Simulation summary

a free-standing (10-11) film of 6 cation layers cut from hexagonal (P-3m1) La2O3, indexed on a 3.9 × 3.9 × 6.1 Å cell, 2×1 cell, with 3 HF taken up on each face per 55 Å² cell by r2SCAN+rVV10 (remark: not checked against measurements) -> ⟨dM–O⟩ for surface μ_4-O 2.40 angstrom, average Bader charge of surface O_4c -1.35 e, average bond length of surface OH bridging 2 metal atoms 2.66 angstrom, mean Bader charge of surface μ_2-OH -0.76 e, average bond length of surface OH bridging 3 metal atoms 2.56 angstrom, mean Bader charge of surface μ_3-OH -0.75 e